First-principles data

Crystal & Space group & Functional & Remark & Energy of mixing ΔE$_{mix}$ (reference states: KCl and CsCl, both in space group Fm$\bar{3}$m) [meV per atom] \\
\hline
ordered Cs$_{0.5}$K$_{0.5}$Cl & P4/mmm & PET-MAD-S 1.6 (machine-learned potential) & - & 49.23 \\
ordered Cs$_{0.75}$K$_{0.25}$Cl & Pm$\bar{3}$m & rSCAN & doubtful: it includes the strain energy of another functional's geometry & 30.32 \\